DFT results

hexagonal BaCaOSe [P6_3mc] | BEEF-vdW | lowest zone-center optical phonon frequency (negative if imaginary): 46.46 1/cm
tetragonal CaMg2H6 [P4/mmm], using the SrMg2H6 cell parameters | PBE0 | lowest zone-center optical phonon frequency (negative if imaginary): 121.4 1/cm